{"formula": "CoCl2 adsorbed on Si-terminated CoSi2(111) precovered with 9.0 Cl per nm²", "case": "surface cell area 1.12 nm²", "xc": "rev-vdW-DF2", "remark": "the surface itself rearranges; the layer rearranges into a higher form than its reference, and a lower one may exist; an adsorbed state may be short-lived; may include a further rebuilding of the surface", "smallest bond length between Co of the adsorbate and Si of the surface [Å]": 2.27, "nearest-neighbor distance from adsorbate Co to surface Co [Å]": 2.60, "smallest bond length between Cl of the adsorbate and Si of the surface [Å]": 2.13, "longest Co-Cl bond length in the adsorbate [Å]": 2.45}